First-principles data

DFT (r2SCAN) gives S-doped Σ3 (112)[1-10] symmetric tilt grain boundary of fcc Rh (on a Rh site at a distance of 0.5 Å from the grain boundary plane, 1 solute atom per 0.71 nm² of boundary) (remark: this method missed its lab check) a segregation energy from a substitutional site in bulk Rh (negative if bound) of -0.80 eV.